a 4-atom Ag cluster on CH3-terminated Si(111), with one CH3 per top-layer Si atom (unreacted with the surface) was studied in HSE06+D3(BJ)//r2SCAN+rVV10 (remark: the same calculation in r2SCAN+rVV10 missed its lab check; the flat form may be barely stable, or a saddle), where its energy of the heaped or upright form less the flat-lying form equals -0.08 eV.
Within optB88-vdW//rev-vdW-DF2, CH3NC(CH3)NCH2(ads) → CH3NC(CH3)NCH(ads) + H(ads) on the Co(0001) surface (remark: the same calculation in rev-vdW-DF2 missed its lab check) is found to have a forward barrier E_a,fwd, referenced to the adsorbed reactant of 0.42 eV and a transition-state level on the energy profile, with the gas-phase reactant as zero of -2.08 eV.
Within PBE0-D3(BJ)//ωB97X-D3(BJ), the gas-phase dissociative electron attachment e⁻ + SnMe3(O2CH) → SnMe2(O2CH)⁻ + CH3 (remark: not checked against measurements) is found to have a thermochemical threshold E_th(0 K) of 0.67 eV.
Reacted O3 (split into 3 × O (on Al and Ni)) on bare (110) face of NiAl (θ = 1.08 nm⁻²) was studied in r2SCAN on r2SCAN+rVV10 geometries (remark: other products may be lower), where its work function after adsorption equals 5.08 eV.
Within r²SCAN, interstitial O in amorphous In-Ga-Zn oxide (In:Ga:Zn = 2:1:2) (at a site where it rests at charge 0 as a peroxide ion, with O bonded to Zn at 2.10 Å, In at 2.20 Å, In at 2.21 Å, and O bonded to In at 2.28 Å, In at 2.41 Å, In at 2.51 Å, Fermi level at the conduction band minimum, against ½O2) (remark: a learned potential made the glass; not checked against measurements, and a related check on crystals missed; one site in one model) is found to have a formation energy in charge state 0 of 0.68 eV and a formation energy in charge state -2 of -0.81 eV.
Within r2SCAN+rVV10, Si0.5Ge0.5(100)-(2×1) with one Cl on each dimer atom, after exchanging 6.5 Cl per nm² for F (1.23 nm² surface cell) (remark: a rebuilt layer, which a real surface needn't reach; from a provisional projection; one random arrangement of the alloy) is found to have a pre-modification ⟨ICOHP(Si–Ge)⟩ over unbroken backbonds of outward-displaced surface Si coordinated by 3 added F of -4.80 eV and a post-modification average ICOHP of the intact back-bonds to Ge from a raised surface Si coordinated to 3 added F of -6.26 eV.
Within HSE06 + Boltzmann transport with a constant mean free path, LaNiPO in P4/nmm (r²SCAN geometry) (remark: the same calculation in r2SCAN missed its lab check; so anisotropic that a polycrystal's value can lie far from the mean; numerically unsure, as it hardly conducts in one direction) is found to have a Hall carrier density at 295 K from the absolute value of the average Hall coefficient of 9.89 ×10²² cm⁻³.
Within ωB97X-D3(BJ), gaseous FeCl(CO)2⁻ (triplet, anion of: dicarbonylchloroiron) is found to have an internuclear separation R(Fe–Cl) of 2.252 Å, a distance between the central Fe atom and a coordinating C atom of 1.807 Å, a bond angle ∠(C–Fe–C) of 94 degrees and a C–Fe–Cl interatomic angle of 133 degrees.
The reaction [C6H17N2Si]* + Hf(MeCp)2Me(OMe) → Me* + [C6H17N2Si]Hf(MeCp)2(OMe)* (Hf(MeCp)2Me(OMe) = methoxo(methyl)bis(methylcyclopentadienyl)hafnium) at a full inhibitor layer of bis(dimethylamino)dimethylsilane (bound by SiMe2(NMe2)2 → SiC6H17N2* + ½ H2; 1.9 per nm²) on clean Ru(0001) (cell footprint 1.57 nm², gas pressure set to 10 Pa) was studied in transition-state theory on r2SCAN+rVV10 (remark: not checked against measurements; an unconfirmed saddle; the product can fall back, so it assumes a further step that takes 1 s; with estimated vibrations), where its log10 of the site-normalized net reaction rate in s⁻¹ at 150 °C, with competing channels neglected equals -20.7, its log10 of the site-normalized net reaction rate in s⁻¹ at 250 °C, with competing channels neglected equals -20.2 and its log10 of the site-normalized net reaction rate in s⁻¹ at 350 °C, with competing channels neglected equals -19.8.
Within HSE06 on r2SCAN+rVV10 geometries, V_O point defect at the 180° DW on (110) in o-Hf0.5Zr0.5O2 (Pca2_1) (with the tetragonal pattern reversed and the polar layers in register, cations ordered in planes that alternate along c, charge +2, defect at (0.25, 0.75, 0.25) of the non-polar parent's cell, 3-fold O site, one defect per 74 Å² of wall, wall moving with oxygen crossing the cation plane) (remark: not checked against measurements; depends on the cell's width; a lower path may be missing; uncorrected for its images' field, which can attract the wall) is found to have an E_b (wall step through the defect, easier direction) of 0.240 eV, an E_a for the wall step through the defect, harder direction of 1.240 eV, a ΔE_barrier for the DW to pass the defect, overall, easier direction of 1.209 eV and an overall energy barrier for the domain wall to pass the defect, harder direction of 1.240 eV.
Within transition-state theory on r2SCAN+rVV10, the etch step *TiCl2 + *Cl → TiCl3(g) (the Ti is an adatom, and takes Cl from the terrace) on (0001) surface of titanium carrying 5.1 Cl per nm² on the terrace (1.19 nm² surface cell) (remark: not checked against measurements; a higher saddle may lie on the way; r2SCAN+rVV10's magnetism here may be an artefact; the products lie above the transition state) is found to have a log10 of the first-order rate constant k (s⁻¹) for crossing the barrier at 25 °C of 8.7, a log10 of the first-order rate constant k (s⁻¹) for crossing the barrier at 250 °C of 10.4 and a log10 of the first-order rate constant k (s⁻¹) for crossing the barrier at 600 °C of 11.4.
An In atom (with a share of the trapped electrons; neighbours O at 2.18, 2.22, 2.32 and 2.38 Å; nearest metal Zn at 2.67 Å; 1.62 Å from the defect) at an O vacancy holding one H (charge -1; as H on metal; the missing O was bonded to 3 Ga; nearest metals In at 1.6 Å, Zn at 1.7 Å, In at 2.6 Å, Ga at 2.7 Å and Zn at 3.9 Å) in amorphous In-Ga-Zn-O (In:Ga:Zn = 1:2:1) was studied in LAK ΔSCF on r2SCAN geometries (remark: not checked against measurements; a learned potential made the glass; metals trap two of the electrons, and in HSE06 such forms are almost never as stable as charge +1; without the cell's charged background, about 0.2 eV higher per unit of positive charge), where its In 3d chemical shift in binding energy, referenced to the average of all In sites in the defect-free film equals -0.31 eV.